DFT results

CrB-type NdPt by r²SCAN -> average Bader volume of Nd 19.7 Å³, average Bader volume of Pt 28.5 Å³
NiRh2Zn (space group I-4m2, #119) by r²SCAN -> average Bader volume of Ni 11.0 Å³, average Bader volume of Rh 14.9 Å³, average Bader volume of Zn 10.3 Å³
CsPtO2 (space group Cmcm) by r2SCAN+rVV10 -> average Bader volume of Cs 36.5 Å³, average Bader volume of Pt 24.0 Å³, average Bader volume of O 15.0 Å³
dhcp Sm (space group P63/mmc) by r²SCAN -> average Bader volume of Sm 33.8 Å³
Cs2KCu2Cl6 (space group C2/m, #12) by r2SCAN+U+rVV10 -> average Bader volume of Cs 39.0 Å³, average Bader volume of K 20.6 Å³, average Bader volume of Cu 15.4 Å³, average Bader volume of Cl 34.2 Å³
K6H2ClF3 (space group C2/m, #12) by r²SCAN -> average Bader volume of K 21.5 Å³, average Bader volume of H 21.5 Å³, average Bader volume of Cl 34.4 Å³, average Bader volume of F 19.5 Å³
TlSe-type thallium indium selenide by r2SCAN+rVV10 -> average Bader volume of Tl 27.8 Å³, average Bader volume of In 19.4 Å³, average Bader volume of Se 32.1 Å³
Sr2Rh2Cu15 (space group R-3m, #166) by r²SCAN -> average Bader volume of Sr 16.8 Å³, average Bader volume of Rh 16.5 Å³, average Bader volume of Cu 13.5 Å³
BaSr2Ga2Sn2 (space group Immm, #71) by r²SCAN -> average Bader volume of Ba 29.5 Å³, average Bader volume of Sr 23.0 Å³, average Bader volume of Ga 27.8 Å³, average Bader volume of Sn 47.4 Å³
HfMoC2 (space group R3m) by r²SCAN -> average Bader volume of Hf 10.8 Å³, average Bader volume of Mo 11.9 Å³, average Bader volume of C 11.5 Å³
Ti4MnCo3 (space group P4/mmm, #123) by r²SCAN -> average Bader volume of Ti 9.8 Å³, average Bader volume of Mn 16.2 Å³, average Bader volume of Co 16.7 Å³
CaPd7Au4 (space group P-1, #2) by r²SCAN -> average Bader volume of Ca 11.0 Å³, average Bader volume of Pd 16.4 Å³, average Bader volume of Au 17.9 Å³
Zr3SnC (space group Cmcm, #63) by r²SCAN -> average Bader volume of Zr 16.3 Å³, average Bader volume of Sn 31.0 Å³, average Bader volume of C 15.3 Å³
RhZr2Te4 (space group C2/m) by r2SCAN+rVV10 -> average Bader volume of Rh 17.8 Å³, average Bader volume of Zr 15.4 Å³, average Bader volume of Te 31.8 Å³
NaCd4P3 (space group R-3m, #166) by r²SCAN -> average Bader volume of Na 9.7 Å³, average Bader volume of Cd 21.4 Å³, average Bader volume of P 28.9 Å³
half-Heusler LuAuSn by r²SCAN -> average Bader volume of Lu 15.8 Å³, average Bader volume of Au 28.5 Å³, average Bader volume of Sn 27.7 Å³
Ba2Al2Bi3 (space group C2/m, #12) by r2SCAN+rVV10 -> average Bader volume of Ba 30.2 Å³, average Bader volume of Al 18.6 Å³, average Bader volume of Bi 49.0 Å³
Ho2S3 (holmium sesquisulfide) (space group Pnma, #62) by r²SCAN -> average Bader volume of Ho 14.9 Å³, average Bader volume of S 25.3 Å³
C8H10CuN6S2 (space group P-1, #2) by r2SCAN+rVV10 -> average Bader volume of Cu 11.1 Å³, average Bader volume of C 9.3 Å³, average Bader volume of N 14.9 Å³, average Bader volume of H 5.4 Å³, average Bader volume of S 29.9 Å³
Mg17Al11Si (space group Cm) by r²SCAN -> average Bader volume of Mg 8.3 Å³, average Bader volume of Al 35.3 Å³, average Bader volume of Si 38.2 Å³
Zr8C3As2N3 (space group P-3m1, #164) by r²SCAN -> average Bader volume of Zr 12.3 Å³, average Bader volume of C 14.9 Å³, average Bader volume of As 23.0 Å³, average Bader volume of N 13.2 Å³
FeInF6 (space group R-3, #148) by r2SCAN+U -> average Bader volume of Fe 7.2 Å³, average Bader volume of In 11.1 Å³, average Bader volume of F 15.1 Å³
ZrNb4 (space group C2/m, #12) by r²SCAN -> average Bader volume of Zr 16.6 Å³, average Bader volume of Nb 19.5 Å³
LaCrF7 (space group P21/c) by r2SCAN+U -> average Bader volume of La 17.8 Å³, average Bader volume of Cr 6.3 Å³, average Bader volume of F 15.0 Å³